Simulation summary

[PW6B95-D3(BJ)//ωB97X-D3(BJ)] the gas-phase silylation TaI5 + Si2Cl6 → Ta(SiCl3)I4 + SiCl3I (remark: not checked against measurements): enthalpy of the singlet transition state relative to the separated reactants at 298 K = 147.5 kJ/mol